TiNb2Ga2 (space group P4/mbm), Ta substituting for Ti, 1 in 6 by DFT-PBEsol => density of states within about 0.4 eV of the Fermi level 0.695 states/eV per atom
trigonal SnSiTe<sub>3</sub> (space group #162) by rMS-RPBEl => density of states within about 0.4 eV of the Fermi level 0.341 states/eV per atom
tetragonal In<sub>2</sub>CuMnS<sub>4</sub> (space group #121), neutral V<sub>S</sub>, 32-site supercell by DFT (LDA) => density of states within about 0.4 eV of the Fermi level 0.206 states/eV per atom, spin polarisation near the Fermi level -16.25 %, net spin moment of the cell 18.14 μB, largest spin moment on one atom 4.563 μB
orthorhombic LaCuNiGe<sub>2</sub> (space group #67) by DFT-r2SCAN => density of states within about 0.4 eV of the Fermi level 0.414 states/eV per atom
tetragonal Rb<sub>2</sub>PdAgF<sub>6</sub> (space group #139) by mBEEF => density of states within about 0.4 eV of the Fermi level 0.294 states/eV per atom
rhombohedral Ca<sub>4</sub>AuAg<sub>2</sub>In (space group #166), Pt<sub>Au</sub>, on 1 of 4 sublattice sites by HSE12 => density of states within about 0.4 eV of the Fermi level 0.407 states/eV per atom
tetragonal ScZr<sub>3</sub>Sn<sub>2</sub> (space group #115) by HISS => density of states within about 0.4 eV of the Fermi level 0.598 states/eV per atom
hexagonal Ta<sub>2</sub>MoN<sub>3</sub> (space group #189), neutral V<sub>Mo</sub>, 36-site supercell by DFT-PBEsol => density of states within about 0.4 eV of the Fermi level 0.289 states/eV per atom
tetragonal Ti<sub>2</sub>FeCoSb<sub>2</sub> (space group #122), neutral V<sub>Ti</sub>, 24-site supercell by DFT-r2SCAN (remark: doubtful) => density of states within about 0.4 eV of the Fermi level 0.409 states/eV per atom, spin polarisation near the Fermi level -45.69 %, net spin moment of the cell 7.517 μB, largest spin moment on one atom 2.679 μB
white tin (Sn) by MS2 => density of states within about 0.4 eV of the Fermi level 0.483 states/eV per atom
Y5Ru2Ga (space group Fmmm), Ge substituting for Ga, 1 in 4 by r2SCAN+rVV10 => density of states within about 0.4 eV of the Fermi level 0.731 states/eV per atom
Co6Al5Ge (space group Cmmm) by DFT-HSE06 => density of states within about 0.4 eV of the Fermi level 0.298 states/eV per atom, spin polarisation near the Fermi level 5.67 %, largest spin moment on one atom 0.862 μB